According to r2SCAN meta-GGA, Fr2AgBiBr2Cl4 (I4/mmm) has a density of 5.250 g/cm³, a mean distance to the nearest neighbour of 2.963 Å, a lattice constant a of 7.719 Å, a lattice constant c of 11.30 Å, a mean distance from Cl to its 2 nearest neighbours of 2.729 Å and a mean distance from Br to its 2 nearest neighbours of 2.825 Å.

According to PET-MAD-S 1.6 (machine-learned potential), CsLi2TaS4 (I-42m) has a formation energy of -1.40 eV/atom.

According to r2SCAN meta-GGA, LaY3In4S12 (Pm) has a mean electronic relative permittivity of 7.284 and a long-wavelength refractive index (mean over directions) of 2.699.

According to AM05, La2Zn3Ge (Pmm2) has a volume of 22.6 Å³/atom.

According to HSE06 hybrid DFT, Mo2SnPb3 (Fmm2) has a volume of 21.8 Å³/atom.

At the r2SCAN meta-GGA level, BaAlGaPo4 (I222) shows an electron effective mass of 0.25 m_e.

At the DFT (PBEsol) level, Ba2ZrSnO6 (Fm-3m) (at 1.5 GPa) shows a lowest optical phonon at the zone centre (negative if imaginary) of 28.21 cm⁻¹, a mean electronic relative permittivity of 4.673, a long-wavelength refractive index (mean over directions) of 2.162 and a birefringence (extraordinary less ordinary index) of 0.000.

According to HISS, ordered ScNiGe0.5Si0.5 (P-6m2) (cell parameters taken from Nd2Ni2GeSi) has a density of states within about 0.2 eV of the Fermi level of 0.744 states/eV per atom.